DFT results

DFT-r2SCAN gives Sn3CGe2 in #115 a near-Fermi-level density of states (DOS, window half-width ≈ 0.4 eV) of 0.125 states/eV per atom.

DFT (LDA) predicts that Sr3Zn6Ga3PbGe2 in Fmm2 has a near-Fermi-level density of states (DOS, window half-width ≈ 0.4 eV) of 0.264 states/eV per atom.

DFT (LDA) predicts that Ti2CN in #156 has a near-Fermi-level density of states (DOS, window half-width ≈ 0.4 eV) of 0.367 states/eV per atom.

DFT-HSE06 gives Ba4BiO6 in #167 a near-Fermi-level density of states (DOS, window half-width ≈ 0.4 eV) of 0.227 states/eV per atom, a Voigt–Reuss–Hill shear modulus of 32.90 GPa, a VRH Young's modulus of 86.18 GPa, a second-order elastic constant C11 of 109.1 GPa, a second-order elastic constant C12 of 54.09 GPa and a second-order elastic constant C13 of 48.26 GPa.